Simulation summary

Calculations on an individual Cu adatom on Cu(100) with a 25% monolayer coverage of Cl with r²SCAN+rVV10 (remark: the added element's arrangement is assumed) yield a distance to the nearest Cl atom (at the easiest hop's saddle) of 2.14 Å, a height above the clean surface's outermost atom (at the easiest hop's saddle) of 0.38 Å, a Bader charge (at the easiest hop's saddle) of 0.54 e and a magnitude of its Hirshfeld spin moment (at the easiest hop's saddle) of 0.00 μB.
Calculations on an isolated Cu atom on Ir(111) precovered with 1/4 monolayer of Cl with DFT (PBEsol) (remark: it has partly or wholly broken a bond of the surface; the added element's arrangement is assumed) yield a distance to the nearest Cl atom (at the easiest hop's saddle) of 2.11 Å, a height above the clean surface's outermost atom (at the easiest hop's saddle) of 0.06 Å, a Bader charge (at the easiest hop's saddle) of 0.42 e and a magnitude of its Hirshfeld spin moment (at the easiest hop's saddle) of 0.00 μB.